At the HSE06 level, tetragonal ordered Ga$_{0.8}$In$_{0.2}$As (space group I$\bar{4}$m2) shows a density of 5.317 g/cm3, a mean nearest-neighbour (NN) spacing of 2.484 Å, a lattice parameter a of 4.072 Å, a c-axis lattice parameter of 28.94 Å and an In-site bond length averaged over the 4 nearest neighbours of 2.606 Å.
According to r2SCAN, hexagonal ScTi$_2$Zn$_6$ intermetallic (space group P6/mmm) has a density of 6.330 g/cm3, a mean nearest-neighbour (NN) spacing of 2.559 Å, a lattice parameter a of 7.375 Å, a c-axis lattice parameter of 2.968 Å and a Ti-site bond length averaged over the 14 nearest neighbours of 2.875 Å.
At the HSE06 level, BaMgTe2 (space group Cmcm) shows a density of 4.702 g/cm3, a mean nearest-neighbour (NN) spacing of 2.952 Å, a lattice parameter a of 4.620 Å, a b of 15.69 Å, a c-axis lattice parameter of 8.125 Å and a Te-site bond length averaged over the 2 nearest neighbours of 2.770 Å.
At the r2SCAN level, In5AlSb6 (space group P-4m2) shows a density of 5.395 g/cm3, a mean nearest-neighbour (NN) spacing of 2.800 Å, a lattice parameter a of 4.591 Å, a c-axis lattice parameter of 19.45 Å and a Sb-site bond length averaged over the 4 nearest neighbours of 2.811 Å.